Computed values

When Ag₃PdNi (space group P2/m) (at 16 GPa) is calculated with HSE12 (remark: doubtful), the V/N is 14 A^3/atom.